DFT results

At the DFT (PBEsol) level, Ta substituting for Co in Heusler TiCo2Al in Fm-3m (12.5% Ta) (remark: doubtful) shows a M$_{tot}$ per cell of 2.792 μB. According to TM, a Pb dopant on an In site in Fr$_{2}$ScInBr$_{6}$ in Fm$\bar{3}$m, #225 (on 1 of 4 sublattice sites) has a M$_{tot}$ per cell of 1.006 μB and a maximum spin magnetic moment on a single atom of 0.178 μB. At the DFT (r2SCAN) level, an In dopant on a Ge site (3-fold site) in ZrGe$_{2}$N$_{4}$ in R3m, #160 (on 1 of 8 sublattice sites) shows a M$_{tot}$ per cell of 0.993 μB and a maximum spin magnetic moment on a single atom of 0.088 μB. At the DFT (r2SCAN) level, In substituting for Ca in CaC2N2S2 in P-1 (1 in 6) shows a M$_{tot}$ per cell of 1 μB and a maximum spin magnetic moment on a single atom of 0.315 μB.